DFT results

HSE06 gives InAlN2 [Pna21] a magnetization M of 0.0 μB/atom. HSE06 gives InSe3 [P1] an average volume per atom of 32 A^3/atom.